rhombohedral ordered CdS₀.₅Se₀.₅(112̄0) surface (R3̄m, rhombohedral), thickness t = 7.9 Å
functional: GGA-PBEsol
calculated smallest direct gap: 0.204 eV